Computed values

| Formula | Space group | System | Theory | Remark | Result |
|---|---|---|---|---|---|
| bare CoSi2(111), ending in a Si-Co-Si trilayer | - | ordered monolayer of the carboxylic acid C19H38O2 (R-COOH → RCOO* + ½ H2, R = octadecyl), 4.1 molecules/nm², 2 per cell | rev-vdW-DF2 | not checked against measurements | reaction energy per molecule (from the uncoated surface and the gas, negative if favourable) -2.67 eV; reaction energy per area (from the uncoated surface and the gas, negative if favourable) -11.0 eV/nm²; work function of the uncoated surface 5.31 eV |
| Si(100)-(2×1):H with H–Si–Si–H dimers | - | Cl atom (in Cl2Sb; bonded to Sb; one of 2 alike) of the adsorbed product of the step Si-H* + SbCl3 → Si-SbCl2* + HCl, adsorbed at an areal density of 0.85/nm² | PBEsol ΔSCF on r2SCAN+rVV10 geometries | its lab check passed, but had no case like this; the product may have lower forms; less sure, as electrons probably drifted into a level that the hole pulls down | core-level Cl 2p3/2 binding energy (from the vacuum level of the adsorbate-free surface, calibrated to one measured line) 203.72 eV |
| gaseous GeCl3(NH2) | - | name: aminotrichlorogermane | binary-encounter-Bethe (BEB) theory on Hartree-Fock orbitals with an ωB97M-V threshold | this method missed its lab check | peak total electron-impact ionization cross section 14.0 Å² |
| NZr | Fm-3m, No. 225 | under equibiaxial tensile strain in the (111) plane, relaxed along the normal | r2SCAN | past the first instability in r2SCAN | lowest phonon frequency (over a small supercell's wavevectors without the translations, negative if imaginary, at 12% biaxial strain) -1.04 THz; lowest phonon frequency (over a small supercell's wavevectors without the translations, negative if imaginary, at 14% biaxial strain) -1.92 THz; lowest phonon frequency (over a small supercell's wavevectors without the translations, negative if imaginary, at 16% biaxial strain) -2.56 THz |
| rs-GaN with 12.5 cation% Zn and 4.17 cation% W | - | zero stress, one Ga40Zn6W2N48 special quasirandom structure (SQS) | LDA | not checked against measurements | lattice constant a 4.210 Å |
| bixbyite In2O3 | Ia-3 | Mo on In's site next to interstitial O, charge +1, C1 symmetry, local vibrational mode: the highest of 6, mainly a stretch of Mo-O | r2SCAN | - | share of the mode's kinetic energy (on the defect's O) 0.58; share of the mode's kinetic energy (on an O 2.40 Å from the defect's O) 0.20; share of the mode's kinetic energy (on an O 2.58 Å from the defect's O) 0.06; share of the mode's kinetic energy (on a Mo 1.79 Å from the defect's O) 0.05; share of the mode's kinetic energy (on an O 2.31 Å from the defect's O) 0.03; share of the mode's kinetic energy (on an O 2.50 Å from the defect's O) 0.03 |
| one He atom on free-standing graphene with a 16-atom hole (four rings, fused as in pyrene) whose 10 rim atoms each carry one F | - | - | RPBE-D3(0) on r2SCAN+rVV10 geometries | r2SCAN+rVV10 missed its lab check on the few such cases measured | adsorption energy (in its physisorption well, negative if bound) -0.042 eV |
| amorphous Ga-Zn oxide (Ga:Zn = 1:2) | - | O atom (neighbours Ga at 1.84 Å (which has 4 O), Ga at 1.88 Å (4 O), Ga at 1.96 Å (5 O)), defect-free, quenched sample 5, 1 eV broadening, energy scale calibrated to ZnO's measured peak | r2SCAN with a full core hole | such values missed their lab check; a learned potential made the glass | onset of the O K-edge absorption (where the cross-section reaches 0.25 Mb) 533.12 eV; centroid of the O K-edge absorption (over 528 to 548 eV) 538.90 eV; peak energy of the O K-edge absorption (1st of 2 peaks) 535.1 eV; peak energy of the O K-edge absorption (2nd of 2 peaks) 537.6 eV |
| surface reaction Al(N(CH3)2)F2(ads) → Al(N(CH3)2)F(ads) + F(ads) on RuAl(110) with Al/Ru termination | - | - | harmonic transition-state theory on r2SCAN+rVV10//rev-vdW-DF2 | the same calculation in rev-vdW-DF2 missed its lab check on barriers; the slab's lower magnetic state isn't used | log10 of the forward rate constant in s⁻¹ (200 °C) 3.8; log10 of the forward rate constant in s⁻¹ (300 °C) 5.5; log10 of the forward rate constant in s⁻¹ (400 °C) 6.7; log10 of the backward rate constant in s⁻¹ (300 °C, per site at unit coverages) 10.6; log10 of the reaction probability per collision from the gas (300 °C) 0.0 |
| ordered inverse spinel O4SnZn2 | P4122, No. 91 | silver interstitial (Ag(i)) | DD-RSH-CAM | - | distance from the Ag atom to its nearest neighbour, O (charge +2) 2.02 Å; distance from the Ag atom to its nearest neighbour, O (charge +1) 2.10 Å |
| the reaction SiBr3Cl* → SiBr3* + Cl* on Si-terminated hexagonal MoSi2(10-11) | - | - | RPBE//rev-vdW-DF2 | the surface itself rearranges; the reactant is unbound in this method, so this means little | activation barrier from the adsorbed reactant 1.21 eV |
| isolated C atom on free-standing pristine single-layer 1H-MoS2 | - | at the maximum of the minimum-energy path through the sheet | r2SCAN+rVV10 | bonds of the sheet break open | calculated gap between the filled and empty levels at Γ (in a periodic sheet of 81 atoms) 0.44 eV |
| surface reaction MoO2* → MoO* + O* over Si-terminated Mo3Si(110) with a preadsorbed O density of 11.8 per nm² | - | in-plane cell area 1.35 nm² | rev-vdW-DF2 | this method missed its lab check on clean surfaces' barriers; the layer has a lower arrangement that the search missed; the surface itself rearranges; the layer rearranges into a higher form than its reference, and a lower one may exist | energy of the transition state less that on the clean surface, both relative to the gas 0.71 eV |
| 4H-CSi | P63mc, No. 186 | carbon–fluorine complex (C(Si)–F(C)), 4H polytype, charge +2, spin 1/2, on the hexagonal site of Si and the quasi-cubic site of C, about Cs symmetry, nucleus: Si with 4 C at 1.87 to 1.92 Å, 2.69 Å from the atom with the most spin, mean of 2 alike | r2SCAN on HSE06 geometries | - | net spin on the atom (in its Voronoi cell) 0.037 electrons |
| BCl3/Ni(100), clean surface | - | coverage 1.04 × 10¹⁴ cm⁻², molecular state | vdW-DF2 | the same calculation in r2SCAN+rVV10 missed its lab check; at best metastable, as a reacted form is lower in r2SCAN+rVV10 | adsorption energy (negative if bound) -0.51 eV |
| NiPr2 elimination from gaseous TaCl4(NiPr2)⁺ yielding TaCl4⁺ | - | - | ωB97M-V//ωB97X-D3(BJ) | not checked against measurements; the ion is at best metastable | dissociation energy at 0 K 2.21 eV |